## TS(MoCl4 + Si2Cl6 → Mo(SiCl3)Cl3 + SiCl4, gas-phase silylation), triplet PES
ωB97X-D3(BJ) results
Mayer bond order of the extra chlorine–silicon bond connecting the two reactant fragments: 0.21
net charge of the first reactant fragment from Hirshfeld population analysis: -0.10 e
integrated spin density on the atoms of reactant 1: 1.81